Calculated properties

According to DFT-r2SCAN, alpha-WB (-1.5% uniaxial strain along [001]) has a cell length a of 3.146 Å, a lattice parameter c of 16.65 Å, a mass density of 15.69 g cm⁻³, a nearest-neighbor distance averaged over all atoms of 2.108 Å, a shortest B–neighbor distance in the first coordination shell of 1.891 Å and a longest center-to-vertex distance in the B coordination polyhedron of 1.891 Å. As measured, unstrained WB (tetragonal, I41/amd) has a = 3.1, c = 17 Å. As measured, unstrained WB (δ, tetragonal, I41/amd) has a density of 15.74 g/cm³.
According to DFT-r2SCAN, a two-dimensional (2D) nanosheet of TiSSe (+1.2% uniaxial strain in its plane, at right angles to a shortest lattice vector) has a cell length a of 3.479 Å, a cell parameter along the b axis of 6.119 Å, a nearest-neighbor distance averaged over all atoms of 2.463 Å, a vertical height h between the lowest and highest atoms of 3.084 Å, a shortest Se–neighbor distance in the first coordination shell of 2.569 Å and a longest center-to-vertex distance in the Se coordination polyhedron of 2.570 Å.
According to DFT-PBEsol, LaAuO2 in R-3m, no. 166 (at 10 GPa) has a cell length a of 3.730 Å, a lattice parameter c of 17.41 Å, a mass density of 8.739 g cm⁻³, a nearest-neighbor distance averaged over all atoms of 2.054 Å and an Au-site bond length averaged over the 2 nearest neighbours of 1.955 Å.
According to DFT-r2SCAN, ordered ThNBr0.5Cl0.5 in P2_1/m, no. 11 (+3% biaxial strain in the (001) plane) has a cell length a of 7.576 Å, a cell parameter along the b axis of 4.218 Å, a lattice parameter c of 8.060 Å, a mass density of 7.833 g cm⁻³, a nearest-neighbor distance averaged over all atoms of 2.644 Å and a shortest Br–neighbor distance in the first coordination shell of 3.345 Å.
According to DFT-PBEsol, ordered Sn0.125Si0.375Ge0.5 in P-43m, no. 215 (-0.75% biaxial strain in the (111) plane) has a cell length a of 5.665 Å, a mass density of 4.508 g cm⁻³, a nearest-neighbor distance averaged over all atoms of 2.433 Å, a shortest Ge–neighbor distance in the first coordination shell of 2.414 Å and a longest center-to-vertex distance in the Ge coordination polyhedron of 2.569 Å.
According to DFT-PBEsol, InAgO in Cmme, no. 67 (at 15 GPa) (remark: doubtful) has a cell length a of 6.895 Å.
At the DFT-PBE level, FeBC in P6_3mc, no. 186 (+1% biaxial strain in the (11-20) plane) shows a cell length a of 2.741 Å, a lattice parameter c of 7.561 Å, a mass density of 5.345 g cm⁻³, a nearest-neighbor distance averaged over all atoms of 1.750 Å, a shortest Fe–neighbor distance in the first coordination shell of 2.032 Å and a longest center-to-vertex distance in the Fe coordination polyhedron of 2.375 Å.
According to rev-vdW-DF2, PtReSe4 in P3m1, no. 156 (at 4.5 GPa) has a cell length a of 3.564 Å, a lattice parameter c of 10.86 Å, a mass density of 9.691 g cm⁻³, a nearest-neighbor distance averaged over all atoms of 2.513 Å, a shortest Re–neighbor distance in the first coordination shell of 2.536 Å and a longest center-to-vertex distance in the Re coordination polyhedron of 2.539 Å.
At the DFT-PBE level, Ba2BiTaO6 in Pmm2, no. 25 (+3% uniaxial strain along [001]) shows a cell length a of 4.046 Å, a cell parameter along the b axis of 7.948 Å, a lattice parameter c of 5.739 Å, a mass density of 6.844 g cm⁻³, a nearest-neighbor distance averaged over all atoms of 2.142 Å and a shortest Bi–neighbor distance in the first coordination shell of 2.221 Å.
At the DFT-PBE level, Si4C3Ge in Cm, no. 8 shows a cell length a of 12.42 Å, a cell parameter along the b axis of 3.222 Å, a lattice parameter c of 5.821 Å, a mass density of 3.550 g cm⁻³, a nearest-neighbor distance averaged over all atoms of 1.972 Å and a β angle of the conventional unit cell of 117.5 °.
According to DFT-PBEsol, InCuO in Cmme, no. 67 (at 10 GPa) has a cell length a of 6.005 Å, a cell parameter along the b axis of 8.838 Å, a lattice parameter c of 3.131 Å, a mass density of 7.770 g cm⁻³, a nearest-neighbor distance averaged over all atoms of 1.982 Å and a shortest O–neighbor distance in the first coordination shell of 1.841 Å.
At the DFT-r2SCAN level, Nb2WVO8 in Cmm2, no. 35 shows a cell length a of 6.718 Å, a cell parameter along the b axis of 6.848 Å, a lattice parameter c of 5.873 Å, a mass density of 6.744 g cm⁻³, a nearest-neighbor distance averaged over all atoms of 1.968 Å and a shortest W–neighbor distance in the first coordination shell of 1.946 Å.
At the DFT-PBE level, ordered In0.5Ga0.5As0.5Sb0.5 in Pmm2, no. 25 (-1.2% uniaxial strain along [100]) shows a cell length a of 4.308 Å, a cell parameter along the b axis of 4.397 Å, a lattice parameter c of 6.260 Å, a mass density of 5.338 g cm⁻³, a nearest-neighbor distance averaged over all atoms of 2.619 Å and a shortest Sb–neighbor distance in the first coordination shell of 2.679 Å.
At the DFT-r2SCAN level, Na3AlF6 in Fm-3m, no. 225 shows a cell length a of 7.846 Å, a mass density of 2.887 g cm⁻³ and a nearest-neighbor distance averaged over all atoms of 2.024 Å. Measurements on it find a density of 2.77 g/cm³ (cubic, high-temperature phase, stable above 565 C).
According to DFT-PBE, PrN in Fm-3m, no. 225 has a cell length a of 5.070 Å, a mass density of 7.895 g cm⁻³ and a nearest-neighbor distance averaged over all atoms of 2.535 Å. Experimentally, PrN (Fm-3m) has a = 5.17 Å and a density of 7.46 g/cm³ (cubic, 298 K).
At the DFT-r2SCAN level, AlB2N2P in P3m1 shows a cell length a of 2.987 Å, a lattice parameter c of 7.315 Å, a mass density of 3.161 g cm⁻³ and a nearest-neighbor distance averaged over all atoms of 1.747 Å.